Simulation summary

crystal	space group	theory	result
LaIr3Si2	Imma	r2SCAN	Fermi-level DOS projected onto La 5d orbitals (per eV per La atom) 0.19; Fermi-level DOS projected onto La 4f orbitals (per eV per La atom) 0.043; Fermi-level DOS projected onto Ir 5d orbitals (per eV per Ir atom) 0.18; Fermi-level DOS projected onto Si 3p orbitals (per eV per Si atom) 0.11
NbMn3Rh4	P4/mmm	r2SCAN	Fermi-level DOS projected onto Nb 4d orbitals (per eV per Nb atom) 0.42; Fermi-level DOS projected onto Mn 3d orbitals (per eV per Mn atom) 0.11; Fermi-level DOS projected onto Rh 4d orbitals (per eV per Rh atom) 0.16
Ti6MnFe5	Cmmm	r2SCAN	Fermi-level DOS projected onto Ti 3d orbitals (per eV per Ti atom) 0.13; Fermi-level DOS projected onto Mn 3d orbitals (per eV per Mn atom) 0.22; Fermi-level DOS projected onto Fe 3d orbitals (per eV per Fe atom) 0.14
D022 VPt3	-	r2SCAN	Fermi-level DOS projected onto V 3d orbitals (per eV per V atom) 1.06; Fermi-level DOS projected onto Pt 5d orbitals (per eV per Pt atom) 0.53
Co13Ni2	P-1	r2SCAN	Fermi-level DOS projected onto Co 3d orbitals (per eV per Co atom) 0.78; Fermi-level DOS projected onto Ni 3d orbitals (per eV per Ni atom) 0.85
MgZrIr4Zn2	P4/mmm	r2SCAN	Fermi-level DOS projected onto Zr 4d orbitals (per eV per Zr atom) 0.28; Fermi-level DOS projected onto Ir 5d orbitals (per eV per Ir atom) 0.36; Fermi-level DOS projected onto Zn 3d orbitals (per eV per Zn atom) 0.013
Mg7In6	R-3m	r2SCAN	Fermi-level DOS projected onto In 5s orbitals (per eV per In atom) 0.12; Fermi-level DOS projected onto In 5p orbitals (per eV per In atom) 0.49
Pd6PtAg2	C2/m	r2SCAN	Fermi-level DOS projected onto Pd 4d orbitals (per eV per Pd atom) 1.23; Fermi-level DOS projected onto Pt 5d orbitals (per eV per Pt atom) 1.64; Fermi-level DOS projected onto Ag 4d orbitals (per eV per Ag atom) 0.11
Mg2Pd2Au7	Immm	r2SCAN	Fermi-level DOS projected onto Pd 4d orbitals (per eV per Pd atom) 0.19; Fermi-level DOS projected onto Au 5d orbitals (per eV per Au atom) 0.054
Sr3Ca12Ag	P4/mmm	r2SCAN	Fermi-level DOS projected onto Sr 4d orbitals (per eV per Sr atom) 1.16; Fermi-level DOS projected onto Ca 3d orbitals (per eV per Ca atom) 0.81; Fermi-level DOS projected onto Ag 4d orbitals (per eV per Ag atom) 0.029
Au3GaSn2	I4/mmm	r2SCAN	Fermi-level DOS projected onto Au 5d orbitals (per eV per Au atom) 0.082; Fermi-level DOS projected onto Ga 4s orbitals (per eV per Ga atom) 0.11; Fermi-level DOS projected onto Ga 4p orbitals (per eV per Ga atom) 0.40; Fermi-level DOS projected onto Sn 5s orbitals (per eV per Sn atom) 0.079; Fermi-level DOS projected onto Sn 5p orbitals (per eV per Sn atom) 0.53
WRuIr2	Cmcm	r2SCAN	Fermi-level DOS projected onto W 5d orbitals (per eV per W atom) 0.24; Fermi-level DOS projected onto Ru 4d orbitals (per eV per Ru atom) 0.51; Fermi-level DOS projected onto Ir 5d orbitals (per eV per Ir atom) 0.32
HfTiPd4	C2/m	r2SCAN	Fermi-level DOS projected onto Hf 5d orbitals (per eV per Hf atom) 0.68; Fermi-level DOS projected onto Ti 3d orbitals (per eV per Ti atom) 0.96; Fermi-level DOS projected onto Pd 4d orbitals (per eV per Pd atom) 0.13
Ti4Fe3Cu	P4/mmm	r2SCAN	Fermi-level DOS projected onto Ti 3d orbitals (per eV per Ti atom) 0.64; Fermi-level DOS projected onto Fe 3d orbitals (per eV per Fe atom) 0.53; Fermi-level DOS projected onto Cu 3d orbitals (per eV per Cu atom) 0.21
Pt6AgZn10	P-31m	r2SCAN	Fermi-level DOS projected onto Pt 5d orbitals (per eV per Pt atom) 0.23; Fermi-level DOS projected onto Ag 4d orbitals (per eV per Ag atom) 0.052; Fermi-level DOS projected onto Zn 3d orbitals (per eV per Zn atom) 0.010
La2Pd3GaSi4	P-4m2	r2SCAN	Fermi-level DOS projected onto La 5d orbitals (per eV per La atom) 0.49; Fermi-level DOS projected onto La 4f orbitals (per eV per La atom) 0.082; Fermi-level DOS projected onto Pd 4d orbitals (per eV per Pd atom) 0.17; Fermi-level DOS projected onto Ga 4s orbitals (per eV per Ga atom) 0.061; Fermi-level DOS projected onto Ga 4p orbitals (per eV per Ga atom) 0.13; Fermi-level DOS projected onto Si 3p orbitals (per eV per Si atom) 0.27